## ClF13Sr7 [P3, no. 143]
DFT-r2SCAN results
crystallographic density Dx: 4.48 g/cm³
energy relative to competing phases: 40 meV atom⁻¹
atomisation energy per atom: 5.31 eV/atom

## BaLi2P2 [I4/mmm, no. 139]
DFT-HSE06 results
calculated smallest direct gap: 0.89 eV

## B2O6TaTl [Pmn2_1, no. 31]
DFT-r2SCAN results
crystallographic density Dx: 6.01 g/cm³
energy relative to competing phases: 1 meV atom⁻¹
atomisation energy per atom: 6.50 eV/atom

## GeMoZr [Pnma, no. 62]
DFT-r2SCAN results
volume per atom: 17.5 Å^3/atom

## NaPo6Te2 [P-3m1, no. 164]
DFT-r2SCAN results
magnetic moment: 0.00 μB/atom

## cubic Cs3Sb [Fm-3m]
r²SCAN+rVV10 results
hole effective mass in the heaviest direction: 0.96 m_e
energy separation to the next band at the valence band maximum: 0.00 eV
smallest splitting between the lowest and next conduction bands near the conduction band minimum: 0.00 eV
minimum energy spacing between the highest and second-highest valence bands near the band edge: 0.00 eV
energy of the lowest opposite-spin conduction state above the conduction band minimum: 0.00 eV
depth of the highest opposite-spin valence state below the valence band maximum: 0.00 eV

## KPt2S3 [R-3m, no. 166]
r²SCAN+rVV10 results
remark: without LO-TO splitting
highest-frequency Γ mode without LO–TO splitting: 356 1/cm

## AlB4HfMg6 [P-6m2, no. 187]
DFT-r2SCAN results
ΔEf: -0.27 eV/atom